Computed values

Formula & Space group & Case & Theory & Remark & Result \\
\hline
monoclinic PdNi3 & C2/m & (010)-oriented surface, 6.4 Å thick film & PET-OMat-S (machine-learned potential) & - & surface energy per unit area 2.01 J/m² \\
tetragonal Hf2ZrNbN4 & I-4m2 & point defect N(i)×, 32-atom supercell, referenced to the pure elements & r²SCAN & doubtful & energy of formation 2.99 eV \\
Zr6NbRh5 & Immm & (001) surface, 6.9 Å film & r2SCAN+SOC & - & vacuum work function 4.05 eV \\
C14 HfFe2 & P63/mmc & (10-10) surface, 12.6 Å film & r2SCAN+rVV10 & - & DOS within ~0.2 eV of EF 0.611 states/eV per atom; spin polarization near EF -18.79 %; largest atomic spin magnetic moment 2.980 μB \\